{"formula": "Si(100)-(2×1), with one H on each dimer atom", "case": "etch step (*Si)2(*SiH)SiH + HF(g) → (*Si)2(*SiH)SiF + H2(g) (HF replacing H), 1.18 nm² cell", "xc": "r²SCAN+rVV10", "remark": "this method missed its lab check on barriers", "activation energy Ea, referenced to the adsorbed state [eV]": 1.32, "energy of the TS referenced to the separated reactants [eV]": 1.09, "ETS − E_products(ads) [eV]": 2.16, "overall barrier including desorption (largest rise from any state to a later one) [eV]": 1.32}